Computed values

According to r²SCAN, tetragonal praseodymium bismuth vanadium oxide Pr₂BiVO₈ (space group I4̄m2) has a G of 34 GPa and a Young's modulus of elasticity of 93 GPa.
At the r²SCAN level, trigonal titanium tungsten oxide Ti₇W₆O₃₀ (space group P3) shows a G of 66 GPa and a Young's modulus of elasticity of 159 GPa.
According to r²SCAN, cubic titanium gallium oxide Ti₆Ga₂O (space group Fm3̄m) has a G of 60 GPa and a Young's modulus of elasticity of 159 GPa.
According to r²SCAN, tetragonal titanium silicide Ti₃Si₂ (space group P4/mbm) has a G of 113 GPa and a Young's modulus of elasticity of 271 GPa.
At the r²SCAN level, orthorhombic Sc-Zr-In compound Sc₃Zr₂In₃ (space group Immm) shows a G of 44 GPa and a Young's modulus of elasticity of 112 GPa.
At the r²SCAN level, tetragonal terbium palladium aluminum germanide Tb₂PdAl₄Ge₂ (space group I4/mmm) shows a G of 59 GPa and a Young's modulus of elasticity of 146 GPa.
According to r²SCAN, orthorhombic Ba₅(BO₃)₃(CN) (space group C222₁) has a G of 22 GPa and a Young's modulus of elasticity of 60 GPa.
According to r²SCAN, triclinic yttrium rhodium fluoride Y₁₁RhF₃₆ (space group P1) has a G of 46 GPa and a Young's modulus of elasticity of 121 GPa.
According to r²SCAN, rhombohedral Nb-W compound Nb₃W₅ (space group R3m) has a G of 103 GPa and a Young's modulus of elasticity of 273 GPa.
At the r²SCAN level, tetragonal yttrium iron boride YFe₂B₂ (space group I4/mmm) shows a G of 86 GPa and a Young's modulus of elasticity of 215 GPa.
At the r²SCAN level, orthorhombic potassium copper niobium selenide KCu₂NbSe₄ (space group Ama2) shows a G of 10 GPa and a Young's modulus of elasticity of 27 GPa.
According to r2SCAN+rVV10, monoclinic sodium tin iodide Na₂Sn₃I₈ (space group C2/m) has a G of 6 GPa and a Young's modulus of elasticity of 16 GPa.